zinc-blende GaP [F-43m] by PBEsol → Hill-averaged shear modulus G_H 53.17 GPa, Young's modulus (Voigt–Reuss–Hill average) 131.9 GPa, elastic modulus C11 134.4 GPa, elastic modulus C12 60.05 GPa, elastic modulus C44 67.60 GPa, Poisson's ratio (Voigt–Reuss–Hill average) 0.241; vs experiment: shear modulus 56.5 GPa, Young's modulus 140 GPa, C11 140.5 GPa (cubic), C12 62.53 GPa (zincblende, single crystal, 300 K, n-type, 1-8e16 cm-3), C44 71.43 GPa, Poisson's ratio 0.307 (zincblende)
Cd2TeSe [P-4m2] by PBE → Hill-averaged shear modulus G_H 14.36 GPa, Young's modulus (Voigt–Reuss–Hill average) 38.49 GPa, CdTe–CdSe mixing energy (F-43m endmembers as reference) 13.42 meV/atom, Poisson's ratio (Voigt–Reuss–Hill average) 0.341, polycrystalline longitudinal elastic wave velocity v_l 3.288 km s⁻¹, shear sound speed (polycrystalline) 1.617 km s⁻¹